Simulation summary

Q: What does hybrid DFT (HSE06) give for a neutral Al-on-Sb antisite in AlSb (F-43m) (32-atom cell)?
A: The largest spin moment on one atom is 0.115 μB.

Q: What does DFT (r2SCAN) give for the (110) Re2AlB2 surface (Cmmm) (5.9 Å film)?
A: The mean distance to the nearest neighbour is 2.073 Å, the distance between the film's outermost nuclei is 4.684 Å and the shortest distance between two atoms is 1.758 Å.

Q: What does DFT-PBEsol give for HfZrTiGeO8 (I-4)?
A: The mean electron mass is 2.36 electron masses.

Q: What does DFT-PBE give for Ba3TaTi2O9 (P4/mmm)?
A: The density of states within about 0.4 eV of the Fermi level is 0.195 states/eV per atom.

Q: What does DFT (LDA) give for Ni3PdGeSi3 (Pm) (remark: doubtful: it includes the strain energy of another functional's geometry)?
A: The energy of formation is -0.54 eV per atom.

Task: estimate the PW91 result for the (0001) hexagonal close-packed Pd surface (4.6 Å film).
Answer: work function 5.19 eV
When Pd (Fm-3m) is measured, the work function is 4.97 eV (after 1000 h outgassing at 900 K, photoelectric).

Q: What does DFT-PBE give for CdSnSb2 (R3m)?
A: The lattice constant a is 4.703 Å, the lattice constant c is 22.76 Å, the density is 5.424 g/cm³, the mean distance to the nearest neighbour is 2.837 Å and the shortest distance between two atoms is 2.784 Å.

Q: What does optB88-vdW give for the neutral V(Mo) defect in TaMoS2Se2 (P-6m2) (24-atom cell)?
A: The density of states within about 0.4 eV of the Fermi level is 0.691 states/eV per atom.